DFT results

Formula & Space group & Method & Remark & Result \\
\hline
BaCuP & I4_1md & r²SCAN & - & formation energy -0.84 eV/atom \\
Mg4GaNbO8 & F-43m & TPSSh & - & calculated band gap 4.58 eV \\
Ca2AgGaTe4 & I-42m & PBEsol & - & mean electron effective mass 0.18 m_e \\
antiperovskite Er3InC & Pm-3m & r²SCAN & not the ground state & formation energy -0.90 eV/atom \\